First-principles data

Calculations on Ba2YO4 in I4/mmm with r2SCAN yield an avg. Bader charge (Ba) of 1.55 e, an avg. Bader charge (Y) of 2.15 e and an avg. Bader charge (O) of -1.32 e.
Calculations on Rb4Y3PaSe8 in R-3m with r2SCAN+rVV10 yield an avg. Bader charge (Rb) of 0.78 e, an avg. Bader charge (Y) of 1.94 e, an avg. Bader charge (Pa) of 2.00 e and an avg. Bader charge (Se) of -1.37 e.
With r2SCAN, we obtain for Ba5YO6 in C2/m, monoclinic an avg. Bader charge (Ba) of 1.36 e, an avg. Bader charge (Y) of 2.14 e and an avg. Bader charge (O) of -1.49 e.
With r2SCAN, we obtain for Sc5IrCu4 in P4/mmm, tetragonal an avg. Bader charge (Sc) of 1.53 e, an avg. Bader charge (Ir) of -1.89 e and an avg. Bader charge (Cu) of -1.44 e.